Sn<sub>4</sub>AgRu (I422) / r2SCAN+rVV10 / rigidity modulus: 44 GPa / E-modulus: 117 GPa
Sn<sub>2</sub>GaSb (I-42d) / r2SCAN+rVV10 / rigidity modulus: 27 GPa / E-modulus: 68 GPa
Al<sub>4</sub>Ni<sub>15</sub>Nb (P4/mmm) / r2SCAN / rigidity modulus: 105 GPa / E-modulus: 269 GPa
InRbO<sub>2</sub> (R-3m) / r2SCAN / rigidity modulus: 51 GPa / E-modulus: 131 GPa
Al<sub>2</sub>MgSiN<sub>4</sub> (I-42m) / r2SCAN+rVV10 / rigidity modulus: 120 GPa / E-modulus: 300 GPa
BaSrCeBiO6 (P-1) / r2SCAN+rVV10 / rigidity modulus: 52 GPa / E-modulus: 135 GPa
Mo3Fe3C (Fd-3m) / r2SCAN / rigidity modulus: 114 GPa / E-modulus: 294 GPa
Rh<sub>3</sub>Ca<sub>2</sub>Si (R-3m) / r2SCAN / rigidity modulus: 56 GPa / E-modulus: 147 GPa
Hf<sub>8</sub>C<sub>2</sub>N<sub>3</sub> (C2/m) / r2SCAN / rigidity modulus: 112 GPa / E-modulus: 283 GPa
Na<sub>3</sub>FeP<sub>2</sub>O<sub>8</sub> (C2/c) / r2SCAN+U / rigidity modulus: 46 GPa / E-modulus: 117 GPa
SmB6O8[B(OH)3](OH)5 (P-1) / r2SCAN+rVV10 / rigidity modulus: 24 GPa / E-modulus: 60 GPa
Ga<sub>4</sub>Cu<sub>2</sub>Ho<sub>3</sub> (P3m1) / r2SCAN / rigidity modulus: 52 GPa / E-modulus: 130 GPa